According to DFT-r2SCAN, SnHfO4 in P21/c (remark: without LO-TO splitting) has a top zone-centre optical mode of 779 cm^-1.

At the r²SCAN+D3(BJ) level, Ti3S2Se4 in P3m1 shows a lowest q = 0 optical phonon frequency ν_opt (minus sign if imaginary) of 26.35 cm^-1.

At the DFT-HSE06 level, WMoSc2Mg2O8 in C2/m (uniaxial strain ∥ [010]: -1.5%) (remark: not the ground state; without LO-TO splitting) shows a top zone-centre optical mode of 660 cm^-1.

According to DFT-r2SCAN, Nb5V in Cmmm (under 7.5 GPa pressure) has a cell parameter a of 4.579 angstrom, a b-axis length of 13.52 angstrom, a cell parameter along the c axis of 3.219 angstrom, a density ρ of 8.588 g/cc, a ⟨d_NN⟩ of 2.726 angstrom and an average V-site bond length (8 nearest neighbors) of 2.754 angstrom.

At the DFT-r2SCAN level, TiO in P-62m ((0001) in-plane biaxial strain of +4.5%) shows an out-of-plane strain normal to (0001) of -2.510 %.

According to DFT-r2SCAN, ZnK4Sb2 in R-3m ((10-10) in-plane biaxial strain of +2%) has a cell parameter a of 5.986 angstrom, a cell parameter along the c axis of 29.40 angstrom, a density ρ of 2.504 g/cc, a ⟨d_NN⟩ of 3.138 angstrom, a minimum first-shell coordination distance d_min of Zn of 2.486 angstrom and a distance from zinc to the furthest atom in its first coordination sphere of 2.486 angstrom.

According to LAK, NbZr2N3 in P-3m1 (remark: doubtful: it includes the strain energy of another functional's geometry) has a ΔH_f of -1.51 eV atom⁻¹.

At the HSE06+BSE level, Ba2LaBiO6 in C2/m (remark: doubtful) shows a binding energy of the first direct exciton of 0.681 eV and a refractive index at 589 nm including excitonic effects of 2.224.